Calculated properties

Q: What does r²SCAN give for the point defect H$_\text{O}$ in scheelite-type strontium molybdate (x_H = 2.5%)?
A: The M$_{tot}$ per cell is 1 μ_B.

Task: estimate the DFT-LDA result for 1T-palladium ditelluride.
Answer: average DOS within approximately ±0.4 eV of the Fermi level 0.465 states/eV per atom

Q: What does r2SCAN-L give for the (11-20) facet of hexagonal TaSnSe$_2$ (tantalum tin selenide) (space group P-6m2, No. 187) (8.5 Å slab)?
A: The workfunction is 4.19 eV.

Task: estimate the r²SCAN result for triclinic intermetallic ZrZn$_2$Al$_5$ (space group P-1, No. 2).
Answer: atomic volume 16.9 Å^3/atom

Q: What does HISS give for the neutral point defect N$_\text{i}$ in tetragonal In$_4$NAs$_3$ (space group P-4m2, No. 115) (periodic cell with 32 atoms) (remark: doubtful: the moment doesn't fit the electron count, so bands are partly filled on this k-mesh)?
A: The computed energy gap between occupied and unoccupied states is 0.000 eV, the M$_{tot}$ per cell is 1.25 μ_B and the maximum spin magnetic moment on a single atom is 0.316 μ_B.

Task: estimate the HSE result for the (311) facet of L12 Fe$_3$Ga (space group Pm-3m, No. 221) (5.4 Å slab).
Answer: total magnetic moment per atom 2.15 μB/atom

Task: estimate the EV93 result for the (110) facet of cubic Fr$_2$NiCl$_6$ (francium nickel chloride) (space group Fm-3m, No. 225) (14.5 Å slab).
Answer: ionization energy 6.36 eV

Q: What does GGA-PBEsol give for a film with its surfaces parallel to the (11-20) planes of Y$_2$PtAs$_2$ (yttrium platinum arsenide) (~8 Å thick, indexed on the ordered crystal's axes, outermost Pt replaced by Ni)?
A: The E$_{vac}$ − E$_{CBM}$ is 3.35 eV.

Q: What does HSE give for the point defect Fe$_\text{Nb}$ (7-fold site) in tetragonal Nb$_5$Se$_4$ (niobium selenide) (space group I4/m, No. 87) (1 of 15 replaced)?
A: The ΔE$_{sub}$ is 0.93 eV.

Q: What does HSE give for the neutral point defect Cu$_\text{Mg}$ in trigonal intermetallic Mg$_3$Y$_3$Au$_2$Cu (space group P31m, No. 157) (27 atoms per supercell, pure elements as reference) (remark: doubtful: it includes the strain energy of another functional's geometry)?
A: The formation enthalpy is 0.35 eV.

Task: estimate the GGA-PBEsol result for the (11-20) facet of rhombohedral Rb$_2$K$_2$BeAs$_2$ (rubidium potassium beryllium arsenide) (space group R-3m, No. 166) (14.2 Å slab).
Answer: surface energy per unit area 0.31 J/m^2

Q: What does r2SCAN+D3(BJ) give for the point defect Se$_\text{S}$ (site 4 of 4) in monoclinic TaS$_4$ (tantalum sulfide) (space group C2/c, No. 15) (1 of 32 replaced)?
A: The a-axis length is 13.35 Å, the unit cell dimension b is 10.44 Å, the unit-cell edge length c is 7.011 Å, the ⟨d$_{NN}$⟩ at the dopant site is 2.224 Å and the lattice volume change on a per-atom basis is 0.451 %.